DFT results

Task: estimate the r2SCAN+rVV10//rev-vdW-DF2 result for c-[C(C(CH$_2$)$_2$)CHCHC(CH$_3$)CHCH]* + O* → c-[C(C(CH$_2$)$_2$)CCHC(CH$_3$)CHCH]* + OH* on Ru(10-15) (remark: not checked against measurements).
Answer: reaction energy (each species adsorbed separately) 0.16 eV

Task: estimate the RPBE//rev-vdW-DF2 result for the reaction Ir(CH2CHCHCH2)(Cp)* + O* → Ir(CH2CHCHCH2)* + cyclo[CH(O)CHCHCHCH]* on Ir(211) (remark: this method puts whole depositions too far uphill).
Answer: reaction energy (each species adsorbed separately) -1.24 eV

Task: estimate the r2SCAN+rVV10 result for the reaction O-H* + Hf(NMe2)4 → O-Hf(NMe2)3* + HNMe2 (Hf(NMe2)4 = tetrakis(dimethylamido)hafnium) at a full inhibitor layer of pyridine (bound by pyridine + H* → C5H6N*; 1.4 per nm²) on amorphous TiO$_2$ surface with an OH density of 4.1 nm⁻² (supercell area of 1.46 nm²) (remark: not checked against measurements; includes a rearrangement of the surface; one patch of a glass that a learned potential made; the reference layer relaxed to a lower form).
Answer: reaction energy (from the separated reactants to the adsorbed products) -2.44 eV and reaction energy (from the separated reactants to the separated products) -1.56 eV

Task: estimate the r2SCAN+rVV10 result for the reaction RuCp2 → Ru(C5H5)* + C5H5* (RuCp2 = bis(cyclopentadienyl)ruthenium) on bare W(110) surface (supercell area of 1.13 nm²) (remark: not checked against measurements).
Answer: reaction energy (from the separated reactants to the adsorbed products) -4.98 eV

Task: estimate the r2SCAN+rVV10 result for the etch step *MoBr2 + *Br → MoBr3(g) (the Mo is an adatom, and takes Br from the terrace) on Mo(110) with its terrace covered by 3.6 Br per nm² (cell area 1.12 nm²) (remark: not checked against measurements; other bonds change too).
Answer: reaction energy (to the adsorbed products, before desorption) 0.41 eV

Q: What does rev-vdW-DF2 give for the reaction Ni(acac)* → Ni(CH3C(O)CC(CH3)O)* + H* on Al/Ni-terminated NiAl(110) (acac: acetylacetonate) (remark: this method puts whole depositions too far uphill)?
A: The reaction energy (each species adsorbed separately) is -0.02 eV.

Task: estimate the rev-vdW-DF2//r2SCAN+rVV10 result for the reaction N-H* + Hf(MeCp)2Me2 → N-Hf(MeCp)2Me* + CH4 (Hf(MeCp)2Me2 = dimethylbis(methylcyclopentadienyl)hafnium) at a full inhibitor layer of acetic acid (bound by AcOH + NH2* → C2H3O2* + NH3; 4.3 per nm²) on amorphous Si3N4 with 4.3 NH2 and 4.3 NH per nm² (1.16 nm² cell) (remark: not checked against measurements; a spectator ligand has slipped on or left its metal; its edge-sharing tetrahedra may be unusually reactive; one patch of a glass that a learned potential made; the slab has a lower form).
Answer: reaction energy (from the separated reactants to the adsorbed products) 0.55 eV and reaction energy (from the separated reactants to the separated products) 0.23 eV

Task: estimate the ωB97M-V//r2SCAN+rVV10 result for the reaction O-H* + Ru(EtCp)2 → O-Ru(EtCp)* + EtCpH (Ru(EtCp)2 = bis(ethylcyclopentadienyl)ruthenium) on a-Si$_2$N$_2$O (NH$_2$: 1.7 nm⁻², OH: 3.4 nm⁻², NH: 3.4 nm⁻²) (supercell area of 1.18 nm²) (remark: not checked against measurements; its edge-sharing tetrahedra may be unusually reactive; one patch of a glass that a learned potential made; the slab has a lower form).
Answer: reaction energy (from the separated reactants to the adsorbed products) 0.67 eV, reaction energy (from the separated reactants to the separated products) 2.19 eV, reaction energy (from the separated reactants to the separated products, with the surface annealed) 2.10 eV and desorption energy of the gaseous product 1.52 eV

Q: What does rev-vdW-DF2//r2SCAN+rVV10 give for the reaction Hf(NMe2)4 → HfC8H24N4(H)* (in which the surface's O-H bond parts, with what it took from the surface in brackets; Hf(NMe2)4 = tetrakis(dimethylamido)hafnium) at a full inhibitor layer of trichloro(propyl)silane (bound by Si(nPr)Cl3 + H* → SiC3H7Cl2* + HCl; 2.5 per nm²), less one molecule per cell, on amorphous HfO$_2$ surface with an OH density of 6.7 nm⁻² (supercell area of 1.19 nm²) (remark: not checked against measurements; a product has no bond to the surface, and might desorb; one patch of a glass that a learned potential made)?
A: The reaction energy (from the separated reactants to the adsorbed products) is -0.90 eV.

Task: estimate the rev-vdW-DF2 result for the reaction AlH2(acac)* → AlH(acac)* + H* on Al/Sc-terminated Al3Sc(111) (acac: acetylacetonate) (remark: this method puts whole depositions too far uphill).
Answer: reaction energy (each species adsorbed separately) -0.26 eV

Task: estimate the RPBE//r2SCAN+rVV10 result for the etch step F2(g) → 2 F (together on 1 Se) (F2 breaking its F-F bond) on monolayer WSe2 (cell area 1.51 nm²) (remark: not checked against measurements).
Answer: reaction energy (from the separated reactants to the product) -1.39 eV

Q: What does RPBE//rev-vdW-DF2 give for the elementary step H$_2$* → 2H* on Rh(111) in the presence of 3.0 PF$_3$* per nm² (A = 1.01 nm²) (remark: not checked against measurements; it may split as it lands)?
A: The reaction energy (each species adsorbed separately) is -0.47 eV.

Q: What does r2SCAN+rVV10//rev-vdW-DF2 give for the reaction SiIN(CH3)2* → N(CH3)2* + SiI* on Si-terminated NbSi2(10-12) (remark: not checked against measurements; a pose with a barely broken bond is lower)?
A: The reaction energy (each species adsorbed separately) is -0.43 eV.

Task: estimate the rev-vdW-DF2//r2SCAN+rVV10 result for the reaction C4H11O2Si* + H* → C4H10 + H2O2Si* at a full inhibitor layer of butyltrihydroxysilane (bound by Si(nBu)(OH)3 + H* → SiC4H11O2* + H2O; 2.8 per nm²) on amorphous SiO$_2$ surface with an OH density of 4.1 nm⁻² (supercell area of 1.45 nm²) (remark: r2SCAN+rVV10 missed its lab check on layers' densities and losses; one patch of a glass that a learned potential made; the slab has a lower form).
Answer: reaction energy (to the adsorbed products) -0.87 eV, reaction energy (to the separated products) -0.50 eV and desorption energy of the gaseous product 0.37 eV

Q: What does rev-vdW-DF2 give for HCO* dissociation to CO* + H* on the RhAl(110) surface exposing both Al and Rh (remark: not checked against measurements)?
A: The reaction energy (each species adsorbed separately) is -1.00 eV.

Task: estimate the r2SCAN on r2SCAN+rVV10 geometries result for the reaction Al-N + H2O → Al-OH + H-N of one molecule with one Al-N bond in amorphous-phase Al$_3$O$_3$N (scissile bond 1.87 Å, one site picked for a low-lying TS, Al reaction center bound to 2 O and 2 N, departing N bound to 4 Al at 82°, 110° and 156° from the scissile bond) (remark: the same calculation in r2SCAN+rVV10 missed its lab check on reaction energies; a learned potential made the glass; other bonds change too; the search is unsure in glasses with a metal).
Answer: reaction energy (from the free gas and the empty glass, negative if favourable) -0.10 eV

Q: What does optB88-vdW//rev-vdW-DF2 give for the reaction CH3NCH* → CH3NC* + H* on Cu(111) (remark: not checked against measurements)?
A: The reaction energy (each species adsorbed separately) is 0.12 eV.

Q: What does rev-vdW-DF2//r2SCAN+rVV10 give for the reaction O-H* + O-GaMe2* → (O)2GaMe* + CH4 (later ligand exchange; following O-H* + GaMe3 → O-GaMe2* + CH4; the grafted Ga is bonded to one O and one OH of the surface) on (0001)-oriented α-Al$_2$O$_3$ with a hydroxylated surface, 15.3 bridge-bonded OH per nm² (surface supercell of 1.37 nm²) (remark: not checked against measurements)?
A: The reaction energy (to the separated products) is -0.45 eV, the reaction energy (to the adsorbed products, before desorption) is -0.61 eV and the desorption energy of the gaseous product is 0.16 eV.

Task: estimate the optB88-vdW//rev-vdW-DF2 result for loss of one Cl atom from adsorbed AlBr$_2$Cl to the surface, forming AlBr$_2$* and Cl*, on Al-terminated Al$_3$Ti(110) (remark: this method puts whole depositions too far uphill).
Answer: reaction energy (each species adsorbed separately) 0.16 eV

Task: estimate the r2SCAN+rVV10//rev-vdW-DF2 result for bond cleavage in SiH$_2$I$_2$* yielding SiH$_2$I* and I* on the Ni/Si-terminated (111) facet of NiSi decorated with Si adatoms at 2.6 nm⁻² (A = 1.16 nm²) (remark: not checked against measurements).
Answer: reaction energy (each species adsorbed separately) -1.04 eV

Task: estimate the HSE06-D3(BJ)//r2SCAN+rVV10 result for the reaction SiH2Cl2(g) → SiHCl2* + H* (dissociative adsorption) at two neighbouring atoms of a step's edge (bare Si and bare Si) on otherwise hydrogen-terminated 4H-SiC(000-1) surface with steps one bilayer high (surface supercell of 2.62 nm²) (remark: not checked against measurements; a structure isn't fully relaxed; its electronic state is in doubt).
Answer: reaction energy (from the separated reactants to the product) -3.51 eV

Q: What does r2SCAN+rVV10 give for the reaction SiCl2* → SiCl* + Cl* (decomposition of an adsorbed fragment; the group's Cl moves to a surface Ge atom that is bonded to its site) bridging neighbouring atoms of two dimers in one row (Ge and Ge) on otherwise adsorbate-free Ge(001)-(2×1) (surface supercell of 2.56 nm²) (remark: not checked against measurements)?
A: The reaction energy is 0.02 eV.

Task: estimate the optB88-vdW//r2SCAN+rVV10 result for the reaction [C4H9S]* + HfCl4 → Cl* + [C4H9S]HfCl3 at a full inhibitor layer of butanethiol (bound by BuSH + OH* → C4H9S* + H2O; 5.2 per nm²) on amorphous InGaZnO$_4$ surface with an OH density of 6.9 nm⁻² (supercell area of 1.16 nm²) (remark: not checked against measurements; one patch of a glass that a learned potential made; the separated products may be too high; the slab has a lower form).
Answer: reaction energy (from the separated reactants to the separated products) 0.54 eV

Task: estimate the r2SCAN+rVV10//rev-vdW-DF2 result for the splitting of Co(CO)$_3$* into Co(CO)$_2$* and CO* on the CoSi$_2$(111) surface with silicon as the outermost layer (remark: this method puts whole depositions too far uphill).
Answer: reaction energy (each species adsorbed separately) -1.40 eV

Task: estimate the HSE06-D3(BJ)//r2SCAN+rVV10 result for the reaction C3H9OSi* + H2 → C3H10OSi + H* at a full inhibitor layer of (dimethylamino)trimethylsilane (bound by SiMe3(NMe2) + H* → SiC3H9* + C2H7N; 2.8 per nm²) on Cu$_2$O(100) with 5.6 bridging OH/nm² (model of native copper oxide) (supercell area of 1.43 nm²) (remark: r2SCAN+rVV10 missed its lab check on layers' densities and losses; the gaseous product is hardly bound there).
Answer: reaction energy (from the separated reactants to the adsorbed products) 0.61 eV

Task: estimate the rev-vdW-DF2 result for the reaction SiClN(C(CH3)(NCH3))(CH3)* → Me-amd* + SiCl* on Si-terminated MnP-type RhSi(011) (axes b < a < c) (Me-amd: N,N'-dimethylacetamidinate) (remark: not checked against measurements).
Answer: reaction energy (each species adsorbed separately) 0.44 eV

Q: What does optB88-vdW//rev-vdW-DF2 give for *CH$_3$NH$_2$ → *CH$_2$NH$_2$ + *H over Ni(111) (remark: not checked against measurements)?
A: The reaction energy (each species adsorbed separately) is 0.17 eV.

Q: What does optB88-vdW//rev-vdW-DF2 give for the reaction SiI2OH* → SiI2* + OH* on Si-terminated tetragonal WSi2(112) (remark: not checked against measurements; a pose with a barely broken bond is lower)?
A: The reaction energy (each species adsorbed separately) is -0.32 eV.

Q: What does r2SCAN+rVV10 give for the reaction H* + H* → H2(g) (recombinative desorption) at two bonded surface atoms (Al-H and N-H) on otherwise clean (11-20)-oriented AlN surface (surface supercell of 1.07 nm²) (remark: not checked against measurements)?
A: The reaction energy (to the separated products) is 0.89 eV, the reaction energy (to the adsorbed products, before desorption) is 0.65 eV and the desorption energy of the gaseous product is 0.24 eV.

Task: estimate the r2SCAN+rVV10//rev-vdW-DF2 result for dissociation of adsorbed Si$_2$Cl$_6$ into adsorbed SiCl$_2$SiCl$_3$ and an adsorbed Cl atom on Ni-terminated δ-Ni$_2$Si(100) (axes b < a < c) (remark: not checked against measurements; a pose with a barely broken bond is lower).
Answer: reaction energy (each species adsorbed separately) -1.72 eV

Task: estimate the r2SCAN+rVV10 result for the etch step *NbBr3 + *Br → NbBr4(g) (the Nb is an adatom, and takes Br from the terrace) on Nb(110) with 3.3 Br per nm² on its terrace (1.23 nm² cell) (remark: not checked against measurements; other bonds change too; the open-shell product is less sure).
Answer: reaction energy (to the separated products) 6.38 eV, desorption energy of the gaseous product 5.99 eV and desorption energy of the gaseous product (from its lowest adsorbed form found) 6.27 eV

Q: What does r2SCAN+rVV10 give for the reaction Ru(tmm)(CO)3 → Ru(tmm)(CO)2* + CO* (Ru(tmm)(CO)3 = tricarbonyl(trimethylenemethane)ruthenium) at a full inhibitor layer of ethanol (bound by EtOH → C2H5O* + ½ H2; 5.4 per nm²) on bare Co(0001) (1.47 nm² cell) (remark: not checked against measurements; a spectator ligand has slipped on or left its metal; the inhibitors move aside, over an unknown barrier)?
A: The reaction energy (from the separated reactants to the adsorbed products) is -0.19 eV.